Task: estimate the spin-polarized r2SCAN+rVV10 on geometries relaxed without spin result for a short-circuited metal-ferroelectric-metal capacitor with (001)-oriented Pca21 Hf0.5Zr0.5O2 and RuAl(110) electrodes (10 cation planes thick, ordered alloy, CsCl-type RuAl strained to fit the film, abrupt single-domain model, polarization counted from cubic fluorite) (remark: the same calculation in r2SCAN+rVV10 missed its lab check; includes any change in the interface's bonding).
Answer: ΔΦB for electrons (P away from electrode − P toward electrode) -0.04 eV

Task: estimate the r2SCAN+rVV10 result for a shorted capacitor of tetragonal (P4mm) PbZr0.5Ti0.5O3 (001) between V(001) electrodes (16 cation planes thick, ending in (Zr,Ti)O2 below and PbO above, ordered alloy, bcc V strained to fit the film, single domain, at the bottom electrode) (remark: this method missed its lab check; the electrode is strained by up to 5.3%; a band edge is near the Fermi level in r2SCAN+rVV10, so carriers may spill into the film; an interface reacted; carriers spilled into the film in r2SCAN+rVV10, so barriers and fields reflect a pinned band edge, not the interface; includes any change in the interface's bonding).
Answer: ΔΦB for electrons (P away from electrode − P toward electrode) 0.48 eV and screening length λ_eff 0.027 Å